First-principles data

r2SCAN predicts that BeZn2STe2 in P63mc has an a of 4.046 angstrom and a c of 19.93 angstrom.
HSE06 gives CsZnAs(11-20) in P-6m2 (d_slab = 6.3 Å) a calculated minimum vertical band gap of 1.714 eV.
r2SCAN predicts that a neutral Ir-site vacancy in Fe2IrCo2NiGa2 in P-4m2 (simulation box of 32 atoms) has a density of states within about 0.4 eV of the Fermi energy of 0.487 states/eV per atom, a spin polarisation near the Fermi level of -32.52 %, a total spin magnetic moment of the cell of 37.23 μ_B and a max. atomic spin moment ms of 3.031 μ_B.
HSE06 predicts that a neutral In-site vacancy in Ag5InSn in P4/mmm (pure-element reservoirs, 28-atom supercell) (remark: doubtful: it includes the strain energy of another functional's geometry) has an E_f of 1.10 eV.
PBEsol gives a neutral Pt-site vacancy in platinum digermanide in P-1 (simulation box of 36 atoms) a density of states within about 0.4 eV of the Fermi energy of 0.413 states/eV per atom.
r2SCAN+D3(BJ)-ATM predicts that HfZrNb2N4(11-20) in P3m1 (d_slab = 4.6 Å) has a surface energy σ of 2.77 J m⁻².
MACE-MPA-0 (machine-learned potential) gives MnPd4CuNi3 in Fmm2 a vt (polycrystal) of 2.570 km s⁻¹ and an elastic Debye temperature θD of 360.2 K.
PBEsol+SOC gives NbCrC2 in P4/mmm a density of states within about 0.4 eV of the Fermi energy of 0.619 states/eV per atom, a max. atomic spin moment ms of 1.784 μ_B and a largest magnitude of the atomic orbital moment μL of 0.023 μ_B.
MACE-MPA-0 (machine-learned potential) gives Co substituting for Ni in TaNiAgAl in F-43m (1 in every 8 substituted) a substitution energy of 0.13 eV.
PBEsol gives Pd2Au3Sn2(010) in C2/m (d_slab = 5.2 Å) a surface energy σ of 1.12 J m⁻².
r2SCAN gives YCoSn in Pnma an a of 7.308 angstrom, a b-axis lattice constant of 4.532 angstrom and a c of 7.277 angstrom.
HSE06 predicts that Re substituting for V in CaV2O6 in C2/m (16.7% Re) (remark: doubtful) has a total spin magnetic moment of the cell of 2 μ_B.
r2SCAN+SOC predicts that a neutral Y antisite on the Ir site in Y2VIr3 in R-3m (pure-element reservoirs, 24-atom supercell) has an E_f of 3.59 eV.
r2SCAN gives Na substituting for Sn in calcium orthostannate in Pbam (1 in every 4 substituted) an a of 5.798 angstrom, a b-axis lattice constant of 9.605 angstrom, a c of 3.325 angstrom, an average distance from the dopant site to its 6 nearest neighbors of 2.329 angstrom and a change in average atomic volume of 1.589 %.
PBEsol predicts that F substituting for Cl (site 4 of 4) in KMo2O2Cl7 in C2/c (1 in 14) has a total spin magnetic moment of the cell of 4 μ_B and a max. atomic spin moment ms of 0.444 μ_B.
HSE06 predicts that La2ScTe2S2(100) in I4/mmm (d_slab = 9.5 Å) has a calculated VBM–CBM gap of 0.00 eV.
PBEsol predicts that Cu2PtNiAl4 in P4/mmm has an E_f of -0.53 eV atom⁻¹.
PBEsol predicts that HgZnTe2(100) in Pna21 (d_slab = 3.8 Å) has a surface energy σ of 0.20 J m⁻².
SG4 gives TaRu5 in P-62m a density of states within about 0.2 eV of the Fermi energy of 1.066 states/eV per atom.
PET-OMat-S (machine-learned potential) gives Pd5In2Ge in Pbam an atomic volume of 16.6 Å³ per atom.
HSE06 predicts that KSnH(100) in Ama2 (d_slab = 9.3 Å) has an ionisation energy of 3.22 eV.
PBEsol gives vanadium substituting for Zr (next to 4 Hf, 4 Zn and 4 Zr) in HfZr4Zn3 in P4/mmm (1 in every 16 substituted) an a of 3.142 angstrom, a c of 15.11 angstrom, an average distance from the dopant site to its 12 nearest neighbors of 2.935 angstrom and a change in average atomic volume of -1.526 %.
PBEsol predicts that Zn substituting for Ga in Mg4Au3Ga in P4/mmm (1 in every 4 substituted) has a substitution energy of 0.06 eV.
HSE06 gives the (100) surface of Y2AuSi2 in P4/mbm (6.8 Å film) a calculated VBM–CBM gap of 0.00 eV.
MACE-MPA-0 (machine-learned potential) gives Hf4Mn2FeCo5 in C2/m a bulk modulus B0 of 167 GPa.
PET-MAD-S 1.6 (machine-learned potential) predicts that a neutral Ba vacancy in BaPd2Ag4 in I4/mmm (28-atom cell, from the pure elements) has an E_f of 2.26 eV.
r2SCAN gives Y2PtAl6Ge4 in R-3m an a of 4.178 angstrom and a c of 51.41 angstrom.
HISS gives a (11-20)-oriented film of Ba4CaTe5 (~10 Å slab cut parallel to {110} of the cubic parent structure, with Pb occupying the outermost Ba sites) a calculated minimum vertical band gap of 1.587 eV.
PBEsol predicts that YNi2In in P63/mmc has a density of states within about 0.2 eV of the Fermi energy of 0.700 states/eV per atom, a G_VRH of 39.80 GPa, a Young's modulus (Voigt–Reuss–Hill average) of 106.3 GPa, a single-crystal elastic constant C11 of 173.7 GPa, a single-crystal elastic constant C12 of 102.3 GPa and a single-crystal elastic constant C13 of 75.69 GPa.
AM05 predicts that S substituting for O in SrHOBr in C2/m (1 in every 8 substituted) has a calculated largest eigenvalue gap in the neighborhood of the Fermi level of 3.928 eV and a calculated energy gap between occupied and unoccupied states of 3.928 eV.
r2SCAN predicts that a neutral Si-on-V antisite in MgVSiO5 in Cc (32-atom cell, from the pure elements) has an E_f of -0.27 eV.
HSE06 predicts that Fe3Al2Si3 in P-1 has an E_f of -0.07 eV atom⁻¹.